Within DFT (PBEsol), AlTaO<sub>4</sub> [I4<sub>1</sub>/a, No. 88] is found to have an energy relative to the P2/c structure of 35.50 meV/atom.
Within r2SCAN meta-GGA, LiNbO3-type ZnSnO<sub>3</sub> is found to have an energy relative to the P2/c structure of -158.5 meV/atom.
SiSn [P63/mmc] was studied in GFN1-xTB (tight binding) (remark: doubtful: it relaxed to a cell whose proportions differ from the given one's by over 8%), where its energy relative to the P2/c structure equals 164.0 meV/atom.
Within r2SCAN+rVV10, M-YTaO4 [C2/c] (remark: doubtful: it includes the strain energy of another functional's geometry) is found to have an energy relative to the P2/c structure of 4.61 meV/atom.
PbSn [Pm-3m, No. 221] was studied in LDA (VWN) (remark: doubtful: it includes the strain energy of another functional's geometry), where its energy relative to the P2/c structure equals -13.38 meV/atom.
SnGe [P6<sub>3</sub>mc, No. 186] was studied in LDA+SOC (remark: doubtful: it includes the strain energy of another functional's geometry), where its energy relative to the P2/c structure equals -53.14 meV/atom.
Within SevenNet-0 (machine-learned potential), YNbO4 [P2/c] (started as Pc) is found to have an energy relative to the P2/c structure of 0.00 meV/atom.